DFT results

monoclinic Dy1 N4 Tb2 Y1 (P2/m, monoclinic)
functional: r2SCAN meta-GGA
effective mass of electrons: 0.19 m_e

VTe4 (P4/mcc)
functional: r²SCAN+rVV10
effective mass of electrons: 0.47 m_e

monoclinic Cl4 I2 Pd1 Tl2 (C2/m, monoclinic)
functional: r²SCAN+rVV10
effective mass of electrons: 0.19 m_e

triclinic Ge1 Li1 Mn2 O6 (P1, triclinic)
functional: r²SCAN+U
effective mass of electrons: 1.70 m_e

triclinic C2H7ClN4O4S (P-1, triclinic)
functional: r²SCAN+rVV10
effective mass of electrons: 3.70 m_e

orthorhombic As2 Pd1 Sr3 (Pnma, orthorhombic)
functional: r²SCAN+rVV10
effective mass of electrons: 0.45 m_e

cubic perovskite AgMgF3
functional: r2SCAN meta-GGA
effective mass of electrons: 0.48 m_e

C30H30CoN4O10 (P-1)
functional: r²SCAN+rVV10
effective mass of electrons: 4.70 m_e

monoclinic Ga4 Sn1 Te7 (Pc, monoclinic)
functional: r²SCAN+rVV10
effective mass of electrons: 0.40 m_e

rhombohedral Al1 Bi1 Cd1 Te1 (R3m, rhombohedral)
functional: r²SCAN+rVV10
effective mass of electrons: 0.04 m_e

CuAsO4 (I41md)
functional: r2SCAN meta-GGA
effective mass of electrons: 0.52 m_e

orthorhombic B1 Ga1 Ni2 O5 (Pbam, orthorhombic)
functional: r²SCAN+U
effective mass of electrons: 5.50 m_e